According to HSE06, a pair made of an Al-site vacancy and Zr at the Al position (V_Al–Zr_Al) in wurtzite AlN (space group P6₃mc) (charge 0, spin 1, about Cs symmetry, nucleus: N with 4 Al at 1.88 to 1.90 Å, 2.91 Å from the atom with the most spin, mean of 2 alike) has an isotropic ¹⁴N hyperfine coupling a of 1.88 MHz, an axial ¹⁴N hyperfine coupling b (A∥ = a + 2b) of 0.98 MHz, a quadrupole coupling eQVzz/h of ¹⁴N of -0.06 MHz, a net spin on the atom (in its Voronoi cell) of 0.032 electrons, a net s spin on the atom (in its PAW sphere) of 0.002 electrons and a net p spin on the atom (in its PAW sphere) of 0.024 electrons.
At the RPBE on r²SCAN geometries level, Hf at the Si position (Hf_Si) in hexagonal Pd₂Si (space group P6̄2m) (the lowest of the inequivalent sites, rich limits set by the pure elements or spontaneous vacancies, ignoring other compounds) (remark: not checked against measurements) shows a solution energy (Pd-rich, Hf from bulk Hf) of -1.71 eV and a solution energy (Si-rich, Hf from bulk Hf) of 0.27 eV.
According to HSE06 ΔSCF on r²SCAN geometries, Hg at the Ti position (Hg_Ti) in rutile TiO₂ (space group P4₂/mnm) (charge -2, atom: Ti with 6 O at 1.86 to 2.00 Å, 3.0 Å from the defect) (remark: such values missed their lab check, which had only other elements) has a core-level Ti 2p binding-energy shift (relative to the perfect crystal) of -0.42 eV.
At the transition-state theory with Eckart tunneling on ωB97M-V//ωB97X-D3(BJ) level, the gas-phase protolysis WF6 + HBr → WBrF5 + HF (remark: this method missed its lab check on rates; part of the path wasn't followed, so the barrier may be higher) shows a log10 of the reaction probability per collision (100 °C, high-pressure limit) of -19.2, a log10 of the reaction probability per collision (200 °C, high-pressure limit) of -15.9, a log10 of the reaction probability per collision (300 °C, high-pressure limit) of -13.6 and a log10 of the reaction probability per collision (400 °C, high-pressure limit) of -12.1.